Compound & Space group & Theory & Surface energy per unit area [J/m^2] \\
\hline
Ba3P4(101) surface & Fdd2 & r2SCAN+rVV10 & 0.63 \\